DFT results

Compound; System; Theory; Remark; Result
3-hexyne adsorbed on amorphous HfO2 with 6.7 OH per nm²; associative (non-dissociative) adsorption at 0.84 nm⁻²; r2SCAN+rVV10; one small patch, and a learned potential made the glass; shortest bond from adsorbate C to surface Hf 2.99 Å
HCO adsorbed on Hf/N-terminated HfN(100); -; rev-vdW-DF2; the program warned about an electronic state; "shortest bond from adsorbate C to surface Hf 2.29 Å; shortest bond from adsorbate O to surface Hf 2.15 Å; C-H bond length within the adsorbate 1.12 Å; C-O bond length within the adsorbate 1.31 Å"